Formula  Space group  Functional  Average volume per atom [Å3/atom]
SrNiGe3  I4mm  r2SCAN meta-GGA  19.0